First-principles data

Q: What does PBE0-D3(BJ)//ωB97X-D3(BJ) give for dissociative electron attachment to gas-phase MoOS yielding MoS⁻ + O (remark: not checked against measurements)?
A: The thermodynamic threshold energy at 0 K is 4.50 eV.

Q: What does r2SCAN on HSE06 geometries give for a substitutional La impurity at the Hf site in monoclinic HfO2 (charge +2, spin 3/2, about C1 symmetry, nucleus: O with 1 O at 2.09 Å and 4 Hf at 2.20 to 2.45 Å, 7.0 Å from the atom with the most spin) (remark: a lower, rearranged state exists; in a test radical the isotropic part was over 25% off the all-electron value)?
A: The isotropic part of the ¹⁷O hyperfine tensor is -31.0 MHz and the ¹⁷O anisotropic hfi parameter (A∥ − a)/2 is -23.1 MHz.

Task: estimate the rev-vdW-DF2 result for solid Cu(S2CNMe2)2 (molecular crystal, space group C2/c, 4 formula units per primitive cell).
Answer: ρ_calc 1.799 g/cc, lattice parameter (unique axis) 19.305 angstrom and lowest optical phonon frequency at q = 0 16 cm-1

Task: estimate the rev-vdW-DF2 result for the band of the twist of CH2 bonded to C and N (mixed with the rock of CH3 bonded to C; the lower in wavenumber of 2 such; one mode per cell) at the reacting site after the step O-H* + Hf(NEtMe)4 → O-Hf(NEtMe)3* + HNEtMe on Q³ α-cristobalite SiO2(101) surface (4.9 SiOH nm⁻²) (1.6 nm² cell) (remark: not checked against measurements; the product may have lower forms).
Answer: out-of-plane IR intensity per cell 1.6 km/mol

Task: estimate the transition-state theory with Eckart tunneling on PW6B95-D3(BJ)//ωB97X-D3(BJ) result for the gas-phase ligand exchange Ir(C2H4)2Cp + AlCl3 → Ir(C2H4)2Cl + AlCpCl2 (remark: not checked against measurements; in ωB97M-V at 300 °C it's limited by the products' separation, so only an upper bound; a lower saddle may exist; the pair may be trapped as a complex).
Answer: log10 k_HPL at 100 °C (k in cm³/molecule/s) -29.7, log10 k_HPL at 200 °C (k in cm³/molecule/s) -25.1, log10 k_HPL at 300 °C (k in cm³/molecule/s) -22.1 and log10 k_HPL at 400 °C (k in cm³/molecule/s) -19.9

Q: What does r2SCAN-D4//ωB97X-D3(BJ) give for the reaction MoF(OH)(g) → MoF(g) + OH(g) (remark: not checked against measurements)?
A: The bond dissociation energy at 0 K is 4.11 eV.

Q: What does DD-PBE0 give for a peroxide defect formed by hole self-trapping (charge state +2) in amorphous In-Ga-Zn-O (In:Ga:Zn = 1:1:2) (on atoms within a few Å of an O site at the top of the valence band, originally bonded to Ga at 1.84 Å, Zn at 1.91 Å, Zn at 1.97 Å) (remark: a learned potential made the glass; not checked against measurements, and a related check on crystals missed; a single hole may be bound too weakly; one site in one model)?
A: The effective electron correlation energy (U) is -0.84 eV.

Q: What does r²SCAN give for an O atom (bonded to 4 In; 3.36 Å from the defect) at interstitial H (charge -1; as a hydroxyl; nearest metals Ga at 2.5 Å, In at 2.6 Å, In at 2.9 Å, Ga at 2.9 Å and In at 3.0 Å) in InGaZnO4 in a low-density amorphous state at 5.24 g/cm³ (remark: such values missed their lab check; a learned potential made the glass; metals trap two of the electrons, and in HSE06 such forms are almost never as stable as charge +1; includes a lasting rearrangement of the glass; the sign means little, as η is near 1)?
A: The oxygen-17 quadrupolar coupling C_Q is 3.55 MHz and the asymmetry parameter η of the electric field gradient tensor is 0.97.

Task: estimate the B2GP-PLYP-D3(BJ)//ωB97X-D3(BJ) result for dissociative electron attachment to gas-phase SbH2I yielding SbH2⁻ + I (remark: not checked against measurements).
Answer: thermodynamic threshold energy at 0 K 0.86 eV

Task: estimate the r²SCAN result for the Mo/TiN/Mo trilayer of bcc Mo(110) and approximately 5 Å of TiN quenched from the melt (the lowest in energy of 3 small samples, listed from the bottom up, close-packed rows parallel) (remark: this method missed its lab check; a learned potential made the glass; the film has reacted with the leads).
Answer: lowest unrelaxed work of separation among the cuts 5.12 J/m², relaxed W_sep, weakest rigid-cut plane 3.69 J/m², unrelaxed work of separation of the lower Mo/TiN interface 5.63 J/m² and rigid W_sep of the interface between TiN and upper Mo 5.39 J/m²

Task: estimate the rev-vdW-DF2 result for Rh_2 on clean α-Al2O3(0001) (lowest form found, unreacted with the surface) (remark: the same calculation in r2SCAN+rVV10 missed its lab check; the flat form isn't level).
Answer: binding energy per atom relative to isolated adatoms (positive = bound) 0.70 eV, energy to remove one atom from the cluster as an isolated adatom 1.41 eV, ΔE per atom relative to bulk metal 3.11 eV and per-atom atomisation energy of the adsorbed cluster into gas-phase atoms, leaving the clean slab 3.00 eV

Task: estimate the HSE06 (relaxed in HSE06) result for interstitial O in a non-crystalline In-Ga-Zn mixed oxide (In:Ga:Zn = 1:3:6 by moles of metal) (at a site where it rests at charge 0 as a peroxide ion, with O bonded to Ga at 1.95 Å, Zn at 2.00 Å, Zn at 2.23 Å, and O bonded to In at 2.31 Å, In at 2.36 Å, Fermi level at the conduction band minimum, against ½O2) (remark: a learned potential made the glass; not checked against measurements, and a related check on crystals missed; one site in one model; includes a lasting rearrangement of the glass).
Answer: E_f (q = -2) -1.26 eV

Task: estimate the HISS result for near-interface oxygen vacancy in a-SiO2/a-InGaZnO4, structural model 2 (5.4 Å into the amorphous SiO2 from interface 1, total charge 0, reaction: Si-Si + H2 → Si-H + H-Si) (remark: one path at one site in one model; may include a change elsewhere in the stack; not checked against measurements).
Answer: E_a (forward) 2.39 eV, E_a,rev 2.91 eV and ΔE_rxn -0.52 eV

Q: What does LAK on r2SCAN geometries give for an O atom (bonded to 1 In and 2 Ga; 2.53 Å from the defect) at interstitial H (charge -1; as H on metal; nearest metals Ga at 1.5 Å, Ga at 2.7 Å, In at 2.8 Å, Ga at 3.0 Å and Ga at 3.0 Å) in amorphous In-Ga-Zn oxide (In:Ga:Zn = 1:2:1) (remark: such values missed their lab check; a learned potential made the glass; usually not the lowest form at this charge; includes a lasting rearrangement of the glass)?
A: The oxygen-17 quadrupolar coupling C_Q is 6.31 MHz.

Task: estimate the optB88-vdW//rev-vdW-DF2 result for CH3C(CH)CH2* + O* → CH2C(CH)CH2* + OH* on Ru(10-15) (remark: not checked against measurements).
Answer: energy of reaction with all species adsorbed separately -0.21 eV

Task: estimate the rev-vdW-DF2 result for *TiI4 + *SiCl3 → *TiI3 + *SiCl3I on Si-terminated C54-type TiSi2(111) (remark: this method puts whole depositions too far uphill).
Answer: energy of reaction with all species adsorbed separately 0.46 eV

Q: What does transition-state theory on RPBE-D3(0) on r2SCAN+rVV10 geometries give for one HF molecule on free-standing graphene with a six-atom hole (one ring) whose 6 rim atoms each carry one H (remark: not checked against measurements; rough, by a factor of ten or more; no tunnelling)?
A: The per-pore rate of crossing the membrane barrier as log₁₀(r/s⁻¹), from the free gas at 25 °C and 1 bar is -7.5 and the per-pore rate of crossing the membrane barrier as log₁₀(r/s⁻¹), from the free gas at 400 °C and 1 bar is -0.3.

Task: estimate the r²SCAN result for Bi2Te3-type In2Te3 (R-3m) (r2SCAN structure) (remark: without dispersion, so weakly bound layers or chains may lie too far apart).
Answer: resistivity–mean free path product for transport along a, constant-λ approximation 91.9 ×10⁻¹⁶ Ω m², c-axis ρ₀λ figure of merit in the constant-mean-free-path approximation 38.6 ×10⁻¹⁶ Ω m² and ρ_0λ from the directionally averaged conductivity in the constant-mean-free-path approximation 62.9 ×10⁻¹⁶ Ω m²

Q: What does transition-state theory on HSE06-D3(BJ)//r2SCAN+rVV10 give for ethanol adsorbed on amorphous MoO3 with an OH density of 4.1 nm⁻², as a model of native Mo oxide (1.46 nm² cell) (remark: not checked against measurements; one patch of a glass that a learned potential made)?
A: The activation energy for molecular desorption from the Arrhenius equation at 250 °C is 0.96 eV, the log10 k_des (k_des in s⁻¹) for desorption of the intact molecule at 150 °C is 5.6, the log10 k_des (k_des in s⁻¹) for desorption of the intact molecule at 250 °C is 7.8, the log10 k_des (k_des in s⁻¹) for desorption of the intact molecule at 350 °C is 9.3 and the log10 k_des (k_des in s⁻¹) for desorption of the intact molecule at 450 °C is 10.4.

Q: What does RPBE ΔSCF on r2SCAN+rVV10 geometries give for a Cl atom (bonded to 3 Cu of the surface) of reacted Al2Cl6 (split into Al2Cl5 (on Cu) and Cl (on Cu)) on bare Cu(111) (coverage 1.14 per nm²) (remark: not checked against measurements; other products may be lower)?
A: The XPS chemical shift of Cl 2p3/2 vs. Cl bonded to 2 Al in Al2Cl6(g) (adsorbate-free surface work function added) is -4.45 eV.

Task: estimate the RPBE + dilute-defect thermodynamics result for ZrSi (zirconium silicide) (Cmcm) (0.2 at.% excess Zr) (remark: the same calculation in r2SCAN missed its lab check on diffusion in compounds).
Answer: c-axis effective activation energy for diffusion mediated by Si vacancies at 300 °C, E_f + E_m 1.01 eV, E_a = E_f + E_m for diffusion along [001] mediated by Zr antisite-vacancy pairs at 300 °C, effective value 2.41 eV, total effective activation energy along c for diffusion by vacancy pairs (divacancies) at 300 °C, formation plus migration 5.54 eV and E_a,eff for Si_i-mediated diffusion along [001] at 300 °C (formation + migration) 7.99 eV

Q: What does DFT-LDA give for monoclinic (P21/c) ZrO2 with Al on 12.5% of the cation sites and Ta on 12.5% of the cation sites (stress-free, one quasi-random Zr24Al4Ta4O64 cell) (remark: not checked against measurements)?
A: The energy relative to the polar orthorhombic Pca2_1 phase is -52.2 meV per formula unit.

Q: What does ωB97X-D3(BJ) give for gaseous RuCl3⁺ (triplet, cation of: ruthenium trichloride)?
A: The Ru–Cl distance (center to ligand) is 2.088 angstrom and the Cl–Ru–Cl angle is 120 deg.

Q: What does r2SCAN+rVV10 give for single K atom on freestanding 1T-HfSe2 monolayer with one Se vacancy in the top Se layer (remark: this method missed its lab check; a site away from the opening is lower)?
A: The binding energy at the global-minimum site with respect to the free atom, positive if bound is 2.44 eV, the energy at the most stable site relative to bulk K is -1.52 eV and the ΔE at the most stable site, relative to an adatom on the defect-free sheet is 0.22 eV.

Task: estimate the GGA-PBEsol result for wurtzite Al0.75Sc0.25N with Zn on 2.08% of the cation sites and O on 2.08% of the anion sites (stress-free, one quasi-random Al35Sc12ZnN47O cell, single domain) (remark: the same calculation in r2SCAN+rVV10 missed its lab check).
Answer: piezoelectric modulus d33 18.1 pm/V, piezoelectric modulus d31 -6.8 pm/V, piezoelectric modulus d15 -3.1 pm/V and effective piezoelectric coefficient d33,f of a clamped film along c 10.44 pm/V

Q: What does r2SCAN+rVV10 give for an interstitial W atom in 1T-HfS2 (remark: a lower state may be missing; the spin is unsure; this charge state isn't settled)?
A: The local magnetic moment on the W atom in charge state +4, within its PAW sphere is 1.61 μB, the local magnetic moment on the W atom in charge state +3, within its PAW sphere is 2.10 μB and the local magnetic moment on the W atom in charge state +2, within its PAW sphere is 1.58 μB.

Q: What does GGA-PBEsol give for the surface step with line direction [011] on the (100) plane of TiN (titanium nitride) (Fm-3m) (unreconstructed, one layer high, from the vicinal (3 -1 1) surface with terraces 4.5 Å wide, second lowest-energy edge termination in PBEsol at midway chemical potentials, whose least coordinated atom is Ti with 3 neighbours, with 0.5 fewer N atoms per period than the crystal and its terraces would have) (remark: the same calculation in r2SCAN+rVV10 missed its lab check)?
A: The E_step per period (μ halfway between the pure-element limits) is 1464 meV, the step formation energy β per unit length (chemical potentials halfway between the elemental limits) is 491.6 meV/Å, the step formation energy per period in the Ti-rich limit (μ_Ti of pure Ti) is 492 meV and the step formation energy per period in the N-rich limit (μ_N of pure N) is 2436 meV.

Q: What does r²SCAN give for a substitutional Sb impurity at the Si site in Si2CN4 (Aea2)?
A: The Bader charge on Sb for defect charge state q = +1 is 2.61 e and the Bader charge on Sb for defect charge state q = -1 is 1.78 e.

Q: What does r2SCAN with a full core hole give for an O atom (neighbours In at 2.09 Å (which has 5 O), In at 2.12 Å (5 O), In at 2.21 Å (6 O)) in amorphous In2O3 (a-In2O3) (defect-free, quenched sample 3, 1 eV broadening, energy scale calibrated to ZnO's measured peak) (remark: not checked against measurements; a learned potential made the glass)?
A: The cross section at the 1st of 3 maxima in the O K-edge NEXAFS spectrum is 0.92 Mb, the peak absorption cross section at the oxygen K edge (2nd peak out of 3) is 0.85 Mb and the O K-edge NEXAFS cross section at the 3rd of 3 maxima is 0.32 Mb.

Task: estimate the ωB97M-V//ωB97X-D3(BJ) result for gaseous TiCl2(OH)2 (name: dichlorodihydroxotitanium) (remark: not checked against measurements).
Answer: ionisation energy (vertical) 11.29 eV, adiabatic IP 10.54 eV, vertical electron affinity 1.23 eV, AEA 2.02 eV and VDE (anion) 2.68 eV

Task: estimate the PBEsol + a Boltzmann size-effect model result for Cu2HfIn intermetallic (Fm-3m) (averaged over orientations, single crystal with fully diffuse surfaces) (remark: not checked against measurements; its bulk resistivity comes from a calculation that missed its lab check).
Answer: 295 K resistivity of a 5 nm-thick film 24.7 μΩ·cm, 295 K resistivity of a 10 nm-thick film 18.7 μΩ·cm, 295 K resistivity of a 20 nm-thick film 15.6 μΩ·cm and 295 K resistivity of a 50 nm-thick film 13.8 μΩ·cm

Task: estimate the DD-RSH-CAM result for an interstitial As atom in normal spinel MgAl2O4 (remark: a lower state may be missing; the host's gap may be too wide; this method missed its lab check).
Answer: (3+/+) transition level above the valence band 5.15 eV, (3+/+) transition level below the conduction band 4.09 eV, (+/0) donor level above the valence band 5.36 eV, (+/0) donor level below the conduction band 3.88 eV, (0/-) acceptor level above the valence band 6.45 eV and (0/-) acceptor level below the conduction band 2.79 eV